Simulation summary

| compound | symmetry | theory | remark | formation energy from the elements [eV atom⁻¹] |
|---|---|---|---|---|
| orthorhombic V<sub>2</sub>TaGe<sub>6</sub> | C222 | DFT (LDA) | doubtful: it includes the strain energy of another functional's geometry | -0.27 |
| orthorhombic HfTa<sub>3</sub>C<sub>4</sub> | Pmmm | r2SCAN+SOC | - | -0.85 |
| rhombohedral CaSrPI | R3m | DFT (PBEsol) | - | -1.51 |
| orthorhombic HgCs<sub>2</sub>Br | Cmcm | BEEF-vdW | - | -1.09 |